{"compound": "bixbyite In2O3", "system": "vacancy-N pair (V_{O}–N_{O}), charge state +1, C1 symmetry", "method": "RPBE at r2SCAN's lattice", "mean distance from N to 3 In neighbours (for the defect's N) [Å]": 2.122}